Computed values

## film of RhF$_3$ (01$\bar{1}$2) [R$\bar{3}$c] on Al$_2$O$_3$ (01$\bar{1}$2) [R$\bar{3}$c]
r2SCAN+rVV10 with HSE06 band edges results
valence band discontinuity ΔE$_v$ (positive if higher in RhF$_3$): 0.82 eV
conduction band discontinuity ΔE$_c$ (positive if higher in RhF$_3$): -4.18 eV